First-principles data

rev-vdW-DF2 run on parallel bilayer of CdI2-type ZnBr2 on HfSe2 midway between AbC AbC and AbC BcA stacking, sites lettered from the bottom, anions in capitals, strained to a common lattice (remark: not checked against measurements) finished: electrostatic potential step (vacuum above minus below) = 81.8 mV
r²SCAN run on diamond cubic Si (Fd-3m), In_Si–Te_Si pair, net spin 0 μB at charge +1 and 1 μB at charge 0 (remark: depends on the cell's size; such values missed their lab check) finished: emission width at 0 K (hole capture at charge 0) = 0.05 eV
ωB97M-V//ωB97X-D3(BJ) run on gas-phase dissociative electron attachment e⁻ + ScCl2(NMe2) → ScCl2 + NMe2⁻ (remark: not checked against measurements; unsure, as CCSD(T) disagrees) finished: thermochemical threshold energy at 0 K = 3.35 eV
ωB97X-D3(BJ) run on the reactant complex of the gas-phase ligand exchange Ir(acac)(cod) + Al(CH3)3 → Ir(CH3)(cod) + Al(acac)(CH3)2, singlet; acac: acetylacetonate, cod: 1,5-cyclooctadiene finished: Al-O distance (bond that the reaction forms) = 2.01 Å, Al-O Mayer bond order (bond that the reaction forms) = 0.39